DFT results

HfSiO4 [I41/amd], F on O's site next to a vacancy of Hf, charge -1; r²SCAN (remark: such values missed their lab check); initial-state Si 2p core-level shift ΔE_B with respect to the perfect crystal for the atom at 3.9 Å from the defect centre -0.94 eV
beta-Si3N4 [P63/m], Mg on Si's site next to Si on N's site, charge -1, on the N site with 3 Si at 1.73 Å; r²SCAN (remark: such values missed their lab check; the frozen core may make Si's shifts 10 to 20% too large); initial-state Si 2p core-level shift ΔE_B with respect to the perfect crystal for the atom at 1.3 Å from the defect centre -3.76 eV; initial-state Si 2p core-level shift ΔE_B with respect to the perfect crystal for the atom at 2.7 Å from the defect centre -0.65 eV; Si 2p XPS BE shift vs. pristine bulk in the initial-state approximation (single atom 3.1 Å from the defect centre, 4th highest in value of 4 environments at this distance) -1.31 eV; initial-state Si 2p core-level shift (CLS, binding-energy scale) from the perfect lattice for one atom in the shell 3.1 Å from the defect center, ranked 3rd of the shell's 4 site classes by decreasing value -1.25 eV; initial-state ΔE_B(Si 2p) w.r.t. perfect crystal (one atom at r = 3.1 Å from defect center, 2nd highest value of 4 site types at this r) -1.01 eV; initial-state Si 2p core-level binding-energy shift relative to the perfect crystal (single atom 3.1 Å from the defect center, highest value among 4 inequivalent sites at that distance) -0.91 eV